Calculated properties

| Compound | Space group | Functional | Remark | Migration barrier for interstitial H in all three directions [eV] |
|---|---|---|---|---|
| Gd2MoO6 | C2/c | r2SCAN+U (on a learned potential's structures, which DFT didn't relax again where its forces were small, with any size correction from that potential's own relaxations) | - | 1.023 |
| Sr2CaUO6 | P21/c | r2SCAN (on a learned potential's structures, which DFT didn't relax again where its forces were small, with any size correction from that potential's own relaxations) | here with no correction for the supercell's size | 0.59 |